{"compound": "the reaction MoO2F2* + Zn* → MoO2F* + ZnF* on Mo(110)", "method": "optB88-vdW//rev-vdW-DF2", "remark": "the same calculation in rev-vdW-DF2 missed its lab check; the saddle is only one stage's, and another may be higher; a lower path, on which other bonds change too, may exist; the barrier may be too low, as DFT didn't follow the whole path; DFT didn't follow the whole path", "activation barrier from the separately adsorbed reactants [eV]": 0.91}
{"compound": "CH3C(CH2)(O)C(CH)CH2 + O → CH3C(CH)(O)C(CH)CH2 + OH reaction with all species adsorbed on Ru(10-11)", "method": "rev-vdW-DF2", "remark": "this method missed its lab check", "activation barrier from the separately adsorbed reactants [eV]": 1.56}